Computed values

| Formula | Method | C-H distance in the transition state (breaking bond) [Å] | H-O distance in the transition state (forming bond) [Å] | Magnitude of the transition state's imaginary frequency (rigid slab) [cm-1] | Net Bader charge on the adsorbate in the transition state [e] | Zero-point correction to the forward barrier [eV] |
|---|---|---|---|---|---|---|
| conversion of adsorbed Mo(CH2CHCHCH2) and adsorbed oxygen into adsorbed Mo(CH2CHCCH2) and adsorbed OH on Mo(110) | rev-vdW-DF2 | 1.58 | 1.23 | 1453 | -1.90 | -0.13 |
| the reaction cyclo[C(C(C)(CH))CHCHC(CH2)CHCH]* + O* → cyclo[C(C(C)2)CHCHC(CH2)CHCH]* + OH* on Ru(0001) | rev-vdW-DF2 | 1.49 | 1.25 | 1645 | -1.98 | -0.15 |